Calculated properties

| crystal | system | functional | remark | O 1s XPS binding energy shift (initial-state approximation) referenced to the mean of all O sites in the defect-free film [eV] | initial-state chemical shift of the O 1s XPS binding energy from the same atom's defect-free value [eV] |
|---|---|---|---|---|---|
| InGaZnO4 (amorphous, low density, 5.53 g/cm³) | O atom (bonded to 3 In; 3.35 Å from the defect) at interstitial H (charge -1; as H on metal; nearest metals Zn at 1.6 Å, In at 2.0 Å, Zn at 3.2 Å, Zn at 3.3 Å and In at 3.7 Å) | r²SCAN | not checked against measurements; a learned potential made the glass; usually not the lowest form at this charge; without the cell's charged background, about 0.2 eV higher per unit of positive charge; with the core hole its sign may differ | -0.72 | -0.14 |